| Crystal | Theory | Distance to the nearest Ag atom (at the step's foot) [Å] | Bader charge (at the step's foot) [e] | Magnitude of its Hirshfeld spin moment (at the step's foot) [μB] |
|---|---|---|---|---|
| Pd monomer at an A step (square microfacet) on Ag(111) | r2SCAN+rVV10 | 2.66 | -0.21 | 0.00 |